{"formula": "WZrSi", "sg": "Fmmm, no. 69", "xc": "DFT-r2SCAN", "formation energy per atom [eV atom⁻¹]": -0.45}
{"formula": "Sn2Ir2Mg", "sg": "P-3m1, no. 164", "case": "biaxially strained by +1.5% in the (11-20) plane", "xc": "DFT-r2SCAN", "strain component in the direction normal to (11-20) [%]": -1.442}
{"formula": "GaHfCo2", "sg": "P4/mmm, no. 123", "xc": "DFT (LDA)", "near-Fermi-level density of states (DOS, window half-width ≈ 0.4 eV) [states/eV per atom]": 0.736}
{"formula": "InTeS", "sg": "Cmcm, no. 63", "xc": "TM", "V/N [Å^3/atom]": 25.8}